crystal & system & theory & remark & C_Q(⁶⁷Zn) [MHz] & quadrupolar asymmetry parameter η$_{Q}$ \\
\hline
a-InZnO (In:Zn = 1:5) & Zn atom (with a share of the trapped electrons; neighbours O at 1.90 and 2.11 Å; H at 1.60 Å; nearest metal Zn at 2.88 Å; 1.6 Å from the defect) at an O vacancy with one H 2.3 Å away (charge -1; as H on metal; the missing O was bonded to 1 In and 4 Zn; the metals nearest to the vacant site are Zn at 1.5 Å, Zn at 1.7 Å, Zn at 2.0 Å, Zn at 2.4 Å and In at 2.4 Å) & r²SCAN & such values missed their lab check; a learned potential made the glass; it may ionize in a larger cell; metals trap two of the electrons, and in HSE06 such forms are almost never as stable as charge +1 & -38.6 & 0.62 \\